Simulation summary

crystal & symmetry & theory & remark & result & experiment \\
\hline
Ca2CdO3 (calcium cadmium oxide) & C2/m, no. 12 & G0W0 with the Bethe-Salpeter equation (from r2SCAN) & estimated for the indirect exciton, with the direct one at 4.41 eV & calculated optical gap by G0W0 and the Bethe-Salpeter equation 4.14 eV & - \\
Zn2Ta2NF11 & Cmmm, no. 65 & G0W0 with the Bethe-Salpeter equation (from r2SCAN) & - & calculated optical gap by G0W0 and the Bethe-Salpeter equation 3.91 eV; energy of the lowest direct exciton by G0W0 and the Bethe-Salpeter equation 3.91 eV; calculated binding energy of the exciton that the optical gap counts 2.82 eV & - \\
GaAlGe5O13 & P-1 & G0W0 with the Bethe-Salpeter equation (from r2SCAN) & - & calculated optical gap by G0W0 and the Bethe-Salpeter equation 4.73 eV; energy of the lowest direct exciton by G0W0 and the Bethe-Salpeter equation 4.76 eV; calculated binding energy of the exciton that the optical gap counts 0.28 eV & - \\
Se8O15 & C2, no. 5 & G0W0 with the Bethe-Salpeter equation (from r2SCAN) & - & calculated optical gap by G0W0 and the Bethe-Salpeter equation 1.76 eV; energy of the lowest direct exciton by G0W0 and the Bethe-Salpeter equation 1.77 eV; calculated binding energy of the exciton that the optical gap counts 0.78 eV & - \\
ZnBe8(SeO5)(SeO4)8 & P1, no. 1 & G0W0 with the Bethe-Salpeter equation (from r2SCAN) & - & calculated optical gap by G0W0 and the Bethe-Salpeter equation 4.08 eV; calculated binding energy of the exciton that the optical gap counts 2.41 eV & - \\
Hf2ZrGeO8 & I-42m, no. 121 & G0W0 with the Bethe-Salpeter equation (from r2SCAN) & - & calculated optical gap by G0W0 and the Bethe-Salpeter equation 5.65 eV; energy of the lowest direct exciton by G0W0 and the Bethe-Salpeter equation 5.71 eV; calculated binding energy of the exciton that the optical gap counts 0.85 eV & - \\
HfV2MoO10 (hafnium vanadium molybdenum oxide) & Pmn21, no. 31 & G0W0 with the Bethe-Salpeter equation (from r2SCAN) & estimated for the indirect exciton, with the direct one at 3.05 eV & calculated optical gap by G0W0 and the Bethe-Salpeter equation 2.97 eV & - \\
Li2BaSnS4 & I-42m & G0W0 with the Bethe-Salpeter equation (from r2SCAN) & - & calculated optical gap by G0W0 and the Bethe-Salpeter equation 3.98 eV; energy of the lowest direct exciton by G0W0 and the Bethe-Salpeter equation 3.98 eV; calculated binding energy of the exciton that the optical gap counts 0.35 eV & band gap 3.07 eV (tetragonal) \\
orthorhombic perovskite ScAlO3 & - & G0W0 with the Bethe-Salpeter equation (from r2SCAN) & estimated for the indirect exciton, with the direct one at 6.95 eV & calculated optical gap by G0W0 and the Bethe-Salpeter equation 6.79 eV & - \\
GaNbSi22O48 & C2 & G0W0 with the Bethe-Salpeter equation (from r2SCAN) & - & calculated optical gap by G0W0 and the Bethe-Salpeter equation 6.01 eV; calculated binding energy of the exciton that the optical gap counts 1.02 eV & - \\
LaTiTaO6 (lanthanum titanium tantalum oxide) & P312, no. 149 & G0W0 with the Bethe-Salpeter equation (from r2SCAN) & - & calculated optical gap by G0W0 and the Bethe-Salpeter equation 4.74 eV; energy of the lowest direct exciton by G0W0 and the Bethe-Salpeter equation 4.82 eV; calculated binding energy of the exciton that the optical gap counts 0.90 eV & - \\
CsAlTe2 & C2/c & G0W0 with the Bethe-Salpeter equation (from r2SCAN) & estimated for the indirect exciton, with the direct one at 3.17 eV & calculated optical gap by G0W0 and the Bethe-Salpeter equation 2.88 eV & - \\